We ran r2SCAN+SOC on a P_N center (site 6 of 6) in HfZr₄NbN₆ (P3m1) (1/18 substitution) and found that its substitution energy is 2.47 eV. We ran HSE06+D3(BJ) on a Vac_S⁰ center (next to 1 Mo and 2 Nb) in Nb₂MoVS₈ (Pmm2) (24-atom host supercell, chemical potentials taken from the elemental phases) (remark: doubtful: it includes the strain energy of another functional's geometry) and found that its formation energy is 3.50 eV. We ran LDA on a V_S⁰ center (site 3 of 3) in GaS (C2/m) (in the sulfur-rich limit, using a cell of 36 atoms) (remark: doubtful: it includes the strain energy of another functional's geometry) and found that its formation energy is 3.02 eV. When MnFe₂Co₂ (P1̄) is calculated with BEEF-vdW, the density of states within about 0.4 eV of the Fermi level is 0.989 states/eV per atom, the spin polarisation near the Fermi level is 7.36 % and the largest spin moment on one atom is 2.550 μB.